Calculated properties

At the DFT-PBE level, WV<sub>3</sub>Hf<sub>9</sub>P (space group P6<sub>3</sub>/mmc) shows a net moment of 0.00 μB/atom.
As measured, Co (Fm-3m) has a saturation moment per atom of 1.7 μB (fcc, bulk phase value). According to DFT (LDA), Co (space group Fm-3m) has a net moment of 1.52 μB/atom.
According to SCAN, HfVO4 (space group Pc) has a net moment of 0.17 μB/atom.
According to DFT-PBE, FeRuBi<sub>2</sub>O<sub>6</sub> (space group R3) (+2.4% biaxial strain in the (0001) plane, other dimensions held) (remark: not the ground state; doubtful) has a net moment of 0.37 μB/atom.
At the rVV10 level, CrSe2 (space group P-3m1) (+1% uniaxial strain along [11-20]) shows a net moment of 0.74 μB/atom.
Measurements on FeCo (CuZn type, Pm-3m) find a saturation moment per atom of 2.35 μB (0 K, ordered state). According to DFT-PBEsol, FeCo (space group Cmmm) has a net moment of 2.17 μB/atom.
According to DFT-PBE, TiTaO<sub>4</sub> (space group P2<sub>1</sub>/c) has a net moment of 0.16 μB/atom.
At the vdW-DF-cx level, HfVAsP (space group Imm2) shows a net moment of 0.10 μB/atom.
According to RPBE+U, rhodochrosite (manganous carbonate) (remark: not the ground state) has a net moment of 1.00 μB/atom.
According to DFT (LDA), FeMn (space group Pm-3m) (+1.5% uniaxial strain along [111]) has a net moment of 1.48 μB/atom.
According to WC, NiCo<sub>6</sub>Fe<sub>2</sub>Si<sub>3</sub> (space group I4/mmm) (+2% uniaxial strain along [100]) has a net moment of 1.00 μB/atom.
According to LDA (VWN), Cu<sub>4</sub>PtPdCo<sub>2</sub> (space group P4mm) has a net moment of 0.48 μB/atom.
At the DFT-PBE level, PdCo<sub>4</sub> (space group Cmcm) shows a net moment of 1.46 μB/atom.
At the DFT-PBEsol level, V<sub>3</sub>NbO<sub>8</sub> (space group Cm) shows a net moment of 0.33 μB/atom.
According to RPBE, SnAgCo<sub>2</sub> (space group Fm-3m) (remark: not the ground state) has a net moment of 0.51 μB/atom.
At the r2SCAN+D3(BJ)-ATM level, GaTiLa<sub>2</sub>O<sub>6</sub> (space group P4/mmm) (at 20 GPa) shows a net moment of 0.07 μB/atom.
According to PBE+U, K2Sb2Ni2O7 (space group P-3m1) has a net moment of 0.00 μB/atom.
According to DFT (LDA), Cs2MnTe2 (space group Ibam) (-3% uniaxial strain along [010]) has a net moment of 1.00 μB/atom.
According to revPBE, Co<sub>4</sub>NbTi (space group F-43m) has a net moment of 0.25 μB/atom.
At the DFT (LDA) level, AlVO3 (space group R3c) shows a net moment of 0.40 μB/atom.
According to DFT-PBEsol, Ni<sub>3</sub>FeMn<sub>2</sub> (space group Pmmm) (-2% uniaxial strain along [100]) has a net moment of 1.02 μB/atom.
At the DFT (LDA) level, tetragonal SRO327 (-2.25% biaxial strain in the (100) plane) shows a net moment of 0.19 μB/atom.
According to DFT-PBE, cubic GaMo<sub>4</sub>Se<sub>8</sub> has a net moment of 0.00 μB/atom.
According to DFT-PBE, Ga<sub>5</sub>Mn<sub>6</sub>Si<sub>2</sub> (space group P-62m) has a net moment of 1.11 μB/atom.